Simulation summary

With PBE0-D3(BJ) on r²SCAN+rVV10 geometries, we obtain for the reaction W-O + H2O → W-OH + H-O of one molecule with one W-O bond in non-crystalline WO3 (single reaction site picked for a low TS: breaking bond 1.76 Å, first shell of attacked W 5 O, first shell of leaving O 2 W, angle at leaving atom 126°) (remark: barely checked against measurements; a learned potential made the glass; other bonds change too; its cells are open ones, with large voids; probably about 0.2 eV too low, to judge by coupled cluster on molecules; the search is unsure in glasses with a metal) a relative TS energy ΔETS (w.r.t. the gas-phase reactant and guest-free glass) of -0.06 eV and a reaction barrier measured from the molecule's most stable state beside the bond of 0.37 eV.

With r²SCAN+rVV10, we obtain for an unsupported 6-cation-layer HfO2 (-111) slab cleaved from the monoclinic P21/c phase (with 2 H2O taken up on each face, doped with 1 Ti for Hf per 44 Å² cell, dopants in the outermost cation layer) (remark: not checked against measurements; sensitive to the arrangement of H) a vacuum-level step change ΔΔE_vac (doped minus undoped, dopant side minus opposite side) of 0.15 eV.

With rev-vdW-DF2, we obtain for an ordered monolayer of the carboxylic acid C13H23F3O2 (R-COOH → RCOO* + ½ H2, R = 12,12,12-trifluorododecyl) on pristine Ag(111) (coverage 3.47 molecules nm⁻², 1 per surface cell) (remark: this kind of calculation missed its lab check) a film thickness from the topmost atom of the uncoated substrate to the topmost atom of the monolayer, ignoring hydrogen of 13.5 Å.

With HSE06 on r²SCAN geometries, we obtain for InSb (F-43m) with Te on 6.25% of the Sb sites (9.0×10²⁰ cm⁻³) (periodic array of neutral dopants, at the undoped r2SCAN+rVV10 lattice, no spin-orbit coupling) (remark: not checked against measurements) a VBM energy of the doped crystal relative to the pristine VBM, after alignment at the host cores of -0.113 eV, a fraction of spectral weight preserved at the valence band edge of 98 %, a VBM weight on Te of 3.1 %, a doping-induced conduction band edge shift (aligned at the host cores) of -0.149 eV, a retained spectral weight at the conduction band minimum (CBM) of 99 % and a projection of the CBM state onto Te of 2.4 %.